orthorhombic SnPbHf$_2$O$_6$ [Amm2] (biaxially strained by +2% in the (010) plane) was studied in r²SCAN (remark: doubtful), where its E$_{strained}$ − E$_{unstrained}$ equals 8.063 meV per atom.

Within PET-OMat-S (machine-learned potential), Sr4Ti3O10 [I4/mmm] (+0.8% uniaxial strain along [100]) is found to have an E$_{strained}$ − E$_{unstrained}$ of 0.559 meV per atom and a uniaxial stress (tension positive) of 1.743 GPa.

anatase TiO2 [I41/amd] (+4.5% shear strain between [100] and [001]) was studied in GGA-PBEsol, where its E$_{strained}$ − E$_{unstrained}$ equals 3.323 meV per atom and its shear stress equals 2.093 GPa.

Within SevenNet-l3i5 (machine-learned potential), monoclinic GeBiSbTe4 [P2, no. 3] (-2.4% biaxial strain parallel to (001)) is found to have an E$_{strained}$ − E$_{unstrained}$ of 4.166 meV per atom and a mean biaxial stress (tension positive) of -0.846 GPa.

Within PET-MAD-S 1.6 (machine-learned potential), TaAs [P-6m2] (+1.5% biaxial strain in the (0001) plane) is found to have an E$_{strained}$ − E$_{unstrained}$ of 5.692 meV per atom and a mean biaxial stress (tension positive) of 3.529 GPa.

Within MACE-MPA-0 (machine-learned potential), beta-Si$_3$N$_4$ (biaxially strained by +1.2% in the (0001) plane) is found to have an E$_{strained}$ − E$_{unstrained}$ of 4.966 meV per atom and a mean biaxial stress (tension positive) of 6.162 GPa.

trigonal Zn2AsBr [P3m1, no. 156] (+1.5% biaxial strain parallel to (11-20)) was studied in LDA, where its E$_{strained}$ − E$_{unstrained}$ equals 1.229 meV per atom and its mean biaxial stress (tension positive) equals 0.764 GPa.

A 2D slab of Sn$_3$PbS$_2$Se$_2$ (in-plane ε$_{xx}$ = ε$_{yy}$ = +1.5%) was studied in PET-OMat-S (machine-learned potential), where its E$_{strained}$ − E$_{unstrained}$ equals 2.935 meV per atom and its average in-plane stress (tensile positive) equals 0.636 N/m.